[DFT-PBEsol] As2 Na1 Sn2 [#166] (remark: doubtful: it includes the strain energy of another functional's geometry): formation energy from the elements = -0.25 eV/atom
[DFT (LDA)] TiSn2Se6 [R-3] (remark: doubtful: it includes the strain energy of another functional's geometry): formation energy from the elements = -0.53 eV/atom
[SevenNet-0 (machine-learned potential)] zinc-blende gallium mononitride: formation energy from the elements = -0.51 eV/atom [experiment: GaN (P63mc): formation enthalpy -37.7 kcal/mol, or -0.817 eV/atom (standard heat of formation extracted from N2 equilibrium pressure curve, equilibrium N2 pressure)]
[PBE+D3(BJ)] HfSeS [Cm]: formation energy from the elements = -1.51 eV/atom
[SevenNet-l3i5 (machine-learned potential)] As1 Bi3 Fe4 V4 [#215]: formation energy from the elements = 0.12 eV/atom
[DFT-r2SCAN] Ge5 Sn1 [#44] (remark: doubtful: it includes the strain energy of another functional's geometry): formation energy from the elements = 0.03 eV/atom
[DFT-PBE] Sr2Pt5Cd5 [Amm2] (remark: doubtful: it includes the strain energy of another functional's geometry): formation energy from the elements = -0.44 eV/atom
[DFT (LDA)] Co2 Ge1 Si1 [#4] (remark: doubtful: it includes the strain energy of another functional's geometry): formation energy from the elements = -0.53 eV/atom
[DFT-PBE] potassium hexafluorobismuthate(V) [#206]: formation energy from the elements = -2.22 eV/atom
[SCAN] Ge2 S3 Sc2 Se2 [#156] (remark: doubtful: it includes the strain energy of another functional's geometry): formation energy from the elements = -1.17 eV/atom
[RPBE] GeBiSbTe4 [Pm], sheet, 1 layer (remark: doubtful: it includes the strain energy of another functional's geometry): formation energy from the elements = -0.14 eV/atom
[PET-OMAD-S (machine-learned potential)] Cd3 Hg2 Se5 [#119]: formation energy from the elements = -0.42 eV/atom
[DFT (LDA)] S2 Se2 Sn1 Ti1 [#6] (remark: doubtful: it includes the strain energy of another functional's geometry): formation energy from the elements = -0.84 eV/atom
[DFT (LDA)] Ba1 O6 Ru1 Sr1 Zr1 [#47] (remark: doubtful: it includes the strain energy of another functional's geometry): formation energy from the elements = -2.93 eV/atom
[DFT-PBE] Ge1 Mo1 [#198] (remark: doubtful: it includes the strain energy of another functional's geometry): formation energy from the elements = -0.04 eV/atom
[WC] N2 Ta1 V1 [#174] (remark: doubtful: it includes the strain energy of another functional's geometry): formation energy from the elements = -1.27 eV/atom
[DFT-PBE] ZrTaNb2N4 [P3m1] (remark: doubtful: it includes the strain energy of another functional's geometry): formation energy from the elements = -1.27 eV/atom
[DFT (LDA)] Se8 Sn1 Ti3 [#164] (remark: doubtful: it includes the strain energy of another functional's geometry): formation energy from the elements = -0.88 eV/atom
[revPBE] B1 hafnium(III) nitride (remark: doubtful: it includes the strain energy of another functional's geometry): formation energy from the elements = -1.56 eV/atom [experiment: formation enthalpy -88.2 kcal/mol (B1, 298 K)]
[rev-vdW-DF2] Ge4 S1 Se1 Te2 [#6]: formation energy from the elements = -0.16 eV/atom
[SevenNet-0 (machine-learned potential)] TiNbCN [R3m]: formation energy from the elements = -1.10 eV/atom
[DFT-PBEsol] Ir1 O3 Sr1 [#63] (remark: doubtful: it includes the strain energy of another functional's geometry): formation energy from the elements = -1.74 eV/atom
[DFT (LDA)] Ge2 Si1 Sn1 [#122]: formation energy from the elements = 0.04 eV/atom
[PBE+D3] zinc-blende SnGe (remark: doubtful: it includes the strain energy of another functional's geometry): formation energy from the elements = 0.04 eV/atom
[DFT-r2SCAN] C6 Mo3 Nb1 Ta4 [#6]: formation energy from the elements = -0.46 eV/atom
[DFT-PBEsol] InAl2N2P [P3m1]: formation energy from the elements = -0.48 eV/atom
[SevenNet-l3i5+D3(BJ) (machine-learned potential)] W4SSe7 [Cm], sheet, 1 layer: formation energy from the elements = -0.52 eV/atom
[DFT (LDA)] Hf1 S4 Sn1 [#12], sheet, 1-layer-thick film (remark: doubtful: it includes the strain energy of another functional's geometry): formation energy from the elements = -1.00 eV/atom
[MACE-MPA-0 (machine-learned potential)] Al2 Ga1 Li3 O6 [#157]: formation energy from the elements = -2.42 eV/atom
[DFT-PBE] Au2 F5 Li3 [#71] (remark: doubtful: it includes the strain energy of another functional's geometry): formation energy from the elements = -2.10 eV/atom
[DFT-PBE] B8 Mo1 W3 [#156]: formation energy from the elements = -0.36 eV/atom
[MACE-MPA-0 (machine-learned potential)] MgCu2TiO4 [C2/m]: formation energy from the elements = -2.12 eV/atom